Calculated properties

NbWAl6 (Cmmm)
functional: r2SCAN
density of states within about 0.2 eV of the Fermi energy: 0.351 states/eV per atom
Voigt–Reuss–Hill shear modulus: 103.1 GPa
Hill-averaged Young's modulus: 251.2 GPa
polycrystalline Poisson's ratio ν (Hill average): 0.218
longitudinal sound speed in the polycrystalline material: 6.921 km/s
polycrystalline shear wave velocity: 4.155 km/s

PdCd3 (Pm-3m), [001] axis strained by +3%, remaining dimensions unchanged
functional: revTPSS
density of states within about 0.2 eV of the Fermi energy: 0.309 states/eV per atom
average v_F: 11.70 10⁵ m/s

WTiSi2 (Pmm2)
functional: PBE
density of states within about 0.2 eV of the Fermi energy: 0.409 states/eV per atom
average v_F: 5.862 10⁵ m/s

TaTi3C4 (Pm-3m)
functional: r2SCAN
density of states within about 0.2 eV of the Fermi energy: 0.194 states/eV per atom
Voigt–Reuss–Hill shear modulus: 205.8 GPa
Hill-averaged Young's modulus: 498.1 GPa
C11: 571.5 GPa
C12: 143.8 GPa
C44: 200.6 GPa

Ru
functional: PBE
density of states within about 0.2 eV of the Fermi energy: 0.812 states/eV per atom
average v_F: 6.711 10⁵ m/s

Cr2WMoN4 (Cm), +2.4% biaxial strain in the (100) plane, other dimensions held
functional: RPBE
density of states within about 0.2 eV of the Fermi energy: 0.636 states/eV per atom

CrMoN2 (P-3m1), ε_biax = +2.4% in the (0001) plane
functional: r2SCAN
remark: doubtful
density of states within about 0.2 eV of the Fermi energy: 0.709 states/eV per atom
average v_F: 4.054 10⁵ m/s

FeRhGe (P-62m)
functional: PBEsol
density of states within about 0.2 eV of the Fermi energy: 0.704 states/eV per atom
spin polarization near the Fermi level: -63.66 %
largest single-site spin moment (m_max): 2.762 μ_B

rock-salt ZrN
functional: PBEsol
density of states within about 0.2 eV of the Fermi energy: 0.334 states/eV per atom
average v_F: 10.20 10⁵ m/s

B1 YP
functional: LAK
density of states within about 0.2 eV of the Fermi energy: 0.040 states/eV per atom

TaN (P-62m)
functional: r²SCAN+SOC
density of states within about 0.2 eV of the Fermi energy: 0.087 states/eV per atom

Sr2ZrNbO6 (P4/mmm), P4mm starting geometry
functional: SCAN
density of states within about 0.2 eV of the Fermi energy: 0.228 states/eV per atom

Au5Sn (R32), ε_biax = -0.75% in the (0001) plane
functional: r2SCAN
density of states within about 0.2 eV of the Fermi energy: 0.244 states/eV per atom

Ru3Ni (Pmmm), 5 GPa
functional: PW91
density of states within about 0.2 eV of the Fermi energy: 1.185 states/eV per atom
average v_F: 3.865 10⁵ m/s

MoReTe4, two-dimensional crystal
functional: rSCAN
density of states within about 0.2 eV of the Fermi energy: 0.336 states/eV per atom

P2TeSe (R-3m)
functional: PBEsol
density of states within about 0.2 eV of the Fermi energy: 0.470 states/eV per atom